First-principles data

Formula & System & Functional & Remark & Infrared intensity (per cell, field normal to the surface) [km/mol] \\
\hline
(111) face of silicon with one hydrogen atom chemisorbed on each outermost atom & band of the Si-H stretch of SiH bonded to three Si (one mode per cell) at the reacting site before the step Si-H* + HfCl4 → Si-HfCl3* + HCl, cell covering 1.2 square nanometres & rev-vdW-DF2 & not checked against measurements & 15 \\
hydroxylated α-cristobalite SiO₂(101) (single silanols, 4.9 OH/nm²) & band of the O-H stretch of OH bonded to Hf and Si (one mode per cell) at the reacting site after the step Hf-O-H* + SiCl4 → Hf-O-SiCl3* + HCl (earlier: HfCl4 binds at O-H and loses Cl as HCl, then H2O replaces the grafted group's Cl with OH, releasing HCl (three times)), cell covering 1.6 square nanometres & DFT-PBEsol & not checked against measurements; a dipole slope is far from the other methods'; the product may have lower forms & 20 \\